Simulation summary

Ru substituting for Al at the Σ7 (321)[-111] symmetric tilt grain boundary in CsCl-type NiAl, solute swapped for an Al atom 2.1 Å from the plane of the boundary, one per 0.92 nm² of boundary area; DFT-r2SCAN (remark: not checked against measurements); segregation energy from a substitutional site in bulk NiAl (negative if bound): -0.53 eV
NiAl(110)/O-terminated α-quartz SiO2(0001) coincidence interface with Sn substituted on Ni sites, substitutional solute on the Ni sublattice at 1.1 Å from the interfacial plane, 1.74 nm² per solute, 15:8 supercell matching, rotation 30°, in-plane strain in SiO2 of 2.9% and 0.8%; DFT-r2SCAN (remark: not checked against measurements; an idealized interface, with no sites tried inside the SiO2; the partner has distorted); segregation energy from a substitutional site in bulk NiAl (negative if bound): -2.79 eV